Calculated properties

A Br atom (bonded to Hf, and to Hf of the surface) of intact adsorbed HfBr4 on a-HfO2 with OH coverage of 6.7 nm⁻² (adsorbed at a surface density of 0.84 × 10¹⁴ per cm²) was studied in r2SCAN+rVV10 (remark: one small patch, and a learned potential made the glass), where its bond length Br-Hf equals 2.66 Å, its bond length Br-Hf (to the surface) equals 2.97 Å and its height above the adsorbate-free surface's top heavy atom equals -0.4 Å.

The reaction C4H4N* + H2 → pyrrole + H* at a full inhibitor layer of pyrrole (bound by pyrrole → C4H4N* + ½ H2; 4.6 per nm²) on pristine Mo(110) (supercell area 1.54 nm², p_gas = 10 Pa) was studied in transition-state theory on r2SCAN+rVV10 (remark: this method missed its lab check on layers' densities and losses; a higher saddle may lie on the way; the loss may only thin the layer), where its log10 of the net rate per site in s⁻¹, ignoring competing reactions (150 °C) equals -4.5, its log10 of the net rate per site in s⁻¹, ignoring competing reactions (250 °C) equals -2.8, its log10 of the net rate per site in s⁻¹, ignoring competing reactions (350 °C) equals -1.9 and its log10 of the net rate per site in s⁻¹, ignoring competing reactions (450 °C) equals -1.2.